First-principles data

According to DFT (r2SCAN), a dilute solid solution of phosphorus in indium hafnium nitride InHf$_3$N$_2$ (space group #194) has an enthalpy of solution of P substituting for N of -0.83 eV, a solution energy of P on the N site at saturation of 1.71 eV and a P_N defect relaxation volume ΔV$_{rel}$ of 13.4 Å3.
At the DFT (r2SCAN) level, a dilute solid solution of phosphorus in titanium niobium nitride TiNbN$_2$ (space group #123) shows an enthalpy of solution of P substituting for N of 1.24 eV, a solution energy of P on the N site at saturation of 2.98 eV and a P_N defect relaxation volume ΔV$_{rel}$ of 11.0 Å3.
According to DFT (r2SCAN), a dilute solid solution of phosphorus in zirconium nitride Zr$_7$N$_8$ (space group #2) has an enthalpy of solution of P substituting for N of 1.47 eV, a solution energy of P on the N site at saturation of 1.65 eV and a P_N defect relaxation volume ΔV$_{rel}$ of 9.9 Å3.